Calculated properties

With DFT-LDA, we obtain for Sn3Sb6Te7Se5 (space group #1) (remark: doubtful: the gap is so narrow that the bands may be inverted) an average electron effective mass of 0.17 m_0.